Within MACE-MPA-0 (machine-learned potential), orthorhombic TiTaNi2Al2Si2 [Pmm2] is found to have a ΔE_f of -0.38 eV per atom.